Computed values

## YTiCdSi2 (P3m1)
DFT (PBEsol) results
ρ: 4.912 g/cm³
⟨dNN⟩: 2.629 Å
mean separation ⟨d⟩ between titanium and its 7 closest neighbors: 2.761 Å
mean separation ⟨d⟩ between cadmium and its 7 closest neighbors: 2.762 Å

## pyrite-type ZnSe2 (Pa-3), (110) surface, 4.5 Å film
hybrid DFT (HSE06) results
calculated band gap: 2.02 eV

## ZrTiP2Cl2, Bi atom occupying a Ti lattice site in a sheet, 1 out of 6
MACE-MPA-0 (machine-learned potential) results
substitutional energy: 1.86 eV

## Hf2Ta3CN4 (Cm)
DFT (PBEsol) results
ρ: 14.67 g/cm³
⟨dNN⟩: 2.183 Å
lattice parameter a: 10.45 Å
cell parameter along the b axis: 3.141 Å
c lattice constant: 7.651 Å
cell angle beta (conventional cell): 119.2 degrees